## IrTe6I3 (space group R-3c)
rev-vdW-DF2 results
calculated smallest direct gap: 0.716 eV

## Pd2CuAuZn (space group Cmcm)
PBEsol results
density of states within about 0.2 eV of the Fermi level: 0.295 states/eV per atom
shear modulus (Hill average): 48.35 GPa
Young's modulus (Hill average): 132.8 GPa
Poisson's ratio (Hill average): 0.373
longitudinal speed of sound in a polycrystal: 4.348 km/s
transverse speed of sound in a polycrystal: 1.955 km/s

## C4H8N3O4As (space group P1, no. 1), 2 GPa
r2SCAN+D3(BJ) results
remark: doubtful
lattice constant b: 6.066 Å

## Hg2S2Te3Zn3 (space group R3m, no. 160)
Stillinger-Weber (force field) results
remark: without LO-TO splitting
highest zone-center phonon frequency: 402 cm⁻¹

## Ru5Ni2Ge4 (ruthenium nickel germanide) (space group P3m1, no. 156)
MACE-MPA-0 (machine-learned potential) results
bulk modulus: 216 GPa

## CdIn2O6Si (space group R-3, no. 148)
HSE06 results
calculated band gap: 2.83 eV

## La-Ir compound La2Ir (space group R-3m, no. 166)
PBEsol results
volume: 30.1 Å³ per atom

## 3R-tantalum disulfide (space group R3m, no. 160)
r2SCAN+D3(BJ) results
density of states within about 0.2 eV of the Fermi level: 0.747 states/eV per atom
mean Fermi velocity: 2.695 10⁵ m/s

## BePbHgSe3 (beryllium lead mercury selenide) (space group Cm, no. 8)
r2SCAN results
formation energy: -0.47 eV per atom

## SiO2 (silica) (space group P212121, no. 19), ε_biax = -1% in the (010) plane
r2SCAN results
longest distance from Si to its first shell of neighbours: 1.614 Å

## As2BaMnO2SrZn2 (space group I4mm, no. 107), ε_biax = -0.5% in the (001) plane
HSE06 results
calculated band gap: 0.00 eV

## CdB2GeO6 (space group R-3)
MACE-MPA-0 (machine-learned potential) results
formation energy: -2.10 eV per atom

## CGe5Si4 (space group Imm2, no. 44), ε_biax = -3% in the (001) plane
MACE-MPA-0 (machine-learned potential) results
energy relative to the unstrained cell: 10.58 meV/atom
mean in-plane stress, positive in tension: -2.853 GPa

## Ba2MnIn2O6 (barium manganese indium oxide) (space group R-3m, no. 166)
PBEsol results
formation energy: -1.79 eV per atom

## LuCrB4 (lutetium chromium boride) (space group Cmmm, no. 65)
revTPSS results
density of states within about 0.4 eV of the Fermi level: 0.215 states/eV per atom

## Ga5Al3As8 (space group R3m)
r2SCAN results
mean electron effective mass: 0.08 electron masses

## B2Ba2MnO6 (space group R-3m, no. 166)
PBEsol+DMFT results
remark: not the ground state
largest lasting moment of a d shell in the paramagnet: 4.845 μB
largest instantaneous moment of a d shell: 4.860 μB

## S4Se2TiZr2 (space group P3m1, no. 156), +3% strain along the [11-20] axis, no transverse cell relaxation
r2SCAN+D3(BJ) results
energy relative to the unstrained cell: 7.723 meV/atom
uniaxial stress, positive in tension: 3.723 GPa

## CrCu2ZnN (chromium copper zinc nitride) (space group P4/mmm, no. 123), ε_biax = -3% in the (001) plane
HSE06 results
density of states within about 0.2 eV of the Fermi level: 0.165 states/eV per atom
spin polarisation near the Fermi level: -23.19 %
largest spin moment on one atom: 2.786 μB

## LaAg4Al2 (space group I4/mmm)
r2SCAN results
formation energy: -0.27 eV per atom

## Co2Ga2Se5 (space group P-3m1)
BEEF-vdW results
volume: 22.1 Å³ per atom

## Ta3NbO10 (tantalum niobium oxide) (space group P1, no. 1), +3% strain applied along the [100] axis
PBEsol results
volume: 12.2 Å³ per atom

## Mg-Ti-Rh-Zn compound MgTiRh4Zn2 (space group P4/mmm, no. 123), sheared by +1.2% between the [100] and [001] axes
PBEsol results
calculated band gap: 0.00 eV

## vacancy-ordered double perovskite cesium tellurium iodide
HSE06 results
bulk modulus: 8 GPa

## La2Hf2O7 (lanthanum hafnate) (space group C2/m, no. 12)
GW (G₀W₀@PBEsol) results
calculated band gap: 5.61 eV
experiment: La2Hf2O7 (pyrochlore, Fd-3m): optical gap = 5.55 eV (film, indirect, annealed at 950 C, transmittance Tauc plot)

## MgO8P4 (space group P-1, no. 2)
WC results
remark: doubtful
mean electron effective mass: 7.97 electron masses

## C16H12Se2 (space group P21/c, no. 14)
LDA results
remark: doubtful
hole mass (harmonic mean over directions): 5.224 m_e

## HgCr2O4 (mercury chromite) (space group I41/amd, no. 141), ε_biax = -2% in the (100) plane
evGW0@r2SCAN results
calculated band gap: 1.84 eV

## Au5Si (gold silicide) (space group C2/m, no. 12)
OFR2 results
density of states within about 0.2 eV of the Fermi level: 0.281 states/eV per atom

## CaCl6CsSb (space group P312, no. 149), ε_biax = +0.5% in the (0001) plane
HSE06 results
volume: 37.4 Å³ per atom

## Co2Ga2HfMg2Zr (space group P-4m2, no. 115), same cell size and shape as Mg2HfZrRh2Ga2
BLYP results
net magnetic moment: 0.21 μB per atom

## Ag-Au-In compound Ag3AuIn8 (space group P422, no. 89)
HSE06 results
calculated band gap: 0.00 eV